DFT results

| crystal | symmetry | system | theory | remark | result |
|---|---|---|---|---|---|
| CaBiAsO6 | P312, No. 149 | - | TASK | - | conduction-band effective mass 0.64 mₑ |
| LiLa2CuO2S2 | P-4m2, No. 115 | - | PBEsol+D3(BJ) | - | V/N 16.0 Å^3/atom |
| CZSiS | Pc, No. 7 | +1.2% isotropic strain within the (100) plane | r2SCAN+D3(BJ) | - | total energy per atom referenced to zero strain 2.186 meV atom⁻¹; average in-plane stress (tensile positive) 1.642 GPa |
| HfPtNiZn | F-43m | +2% biaxial strain in the (111) plane | r2SCAN | - | density of states within about 0.2 eV of the Fermi energy 0.536 states/eV per atom; mean carrier speed at the Fermi energy 5.402 10⁵ m/s; total energy per atom referenced to zero strain 9.817 meV atom⁻¹; average in-plane stress (tensile positive) 5.227 GPa |
| Cs2PbSeSO8 | R3m | - | PBEsol | - | conduction-band effective mass 0.78 mₑ |
| Co2AlGe2 | P-3m1, No. 164 | -1% isotropic strain within the (0001) plane | vdW-DF2 | - | density of states within about 0.2 eV of the Fermi energy 0.396 states/eV per atom; total energy per atom referenced to zero strain 1.432 meV atom⁻¹; average in-plane stress (tensile positive) -1.498 GPa |
| CsTl2I3 | P-3m1, No. 164 | - | WC | - | bulk modulus B 15 GPa |
| ordered Ta1.5Nb0.5Ni | Fmm2, No. 42 | - | HSE06 | - | V/N 15.4 Å^3/atom |
| L12 TiPt3 | Pm-3m | -1% uniaxial strain along [111] | r2SCAN | - | density of states within about 0.2 eV of the Fermi energy 0.358 states/eV per atom; mean carrier speed at the Fermi energy 2.792 10⁵ m/s; total energy per atom referenced to zero strain 1.780 meV atom⁻¹; σ_uniaxial (tensile > 0) -3.801 GPa |
| Ga3PAsSb | Cm | - | PBEsol | - | ΔH_f -0.25 eV/atom |
| Sc2PN | P4/mmm | at 3 GPa | PBEsol | without LO-TO splitting | highest optical phonon frequency at Γ 474 1/cm |
| MgY3O | Pm-3m, No. 221 | - | PBEsol | - | bulk modulus B 74 GPa |
| dihafnium sulfide | P63/mmc, No. 194 | -0.75% isotropic strain within the (0001) plane | r2SCAN | doubtful | density of states within about 0.2 eV of the Fermi energy 0.448 states/eV per atom |
| Cs2Rb2AuIBr2 | Cmmm, No. 65 | - | rMS-RPBEl | - | ΔH_f -1.36 eV/atom |
| tungsten hemicarbide | I4/mcm, No. 140 | - | TM | - | V/N 11.9 Å^3/atom |
| ScIn2N3 | P-3m1, No. 164 | -1% isotropic strain within the (0001) plane | r2SCAN | without LO-TO splitting | highest optical phonon frequency at Γ 615 1/cm |
| RuAl5 | Pmmm, No. 47 | - | PBEsol | - | bulk modulus B 124 GPa |
| SrPt3Cu2 | P6/mmm | - | AM05 | - | ΔH_f -0.47 eV/atom |
| MoVSe4 | P-6m2, No. 187 | - | HSE06+D3(BJ) | - | ΔH_f -0.80 eV/atom |
| Hf6CNO | P312, No. 149 | uniaxial strain ε = -3% along [1-100] | LDA | - | theoretical band gap E_g 0.00 eV |
| Sc9Hf2Zr | Immm, No. 71 | - | HSE06 | - | ΔH_f 0.10 eV/atom |
| PbCd5Se6 | C2/m, No. 12 | - | r2SCAN | - | crystal density 7.176 g/cm3; average distance from each atom to its closest neighbor 2.807 Å; a 7.055 Å; cell parameter along the b axis 12.24 Å; unit-cell edge length c 7.056 Å; interaxial angle β in the conventional cell 109.2 ° |
| FeC2N2S2 | P-1, No. 2 | - | rVV10 | - | bulk modulus B 24 GPa |
| ordered ZrTa0.5Nb2.5O6 | P1, No. 1 | - | r2SCAN+D3(BJ)-ATM | - | average electronic part of the relative permittivity 6.347; directionally averaged long-wavelength refractive index 2.519 |